DFT results

TaMoCo4Pt2 [Amm2, orthorhombic] by DFT (r2SCAN) -> unit cell dimension a 4.296 angstrom, b-axis length 5.377 angstrom, cell parameter along the c axis 9.037 angstrom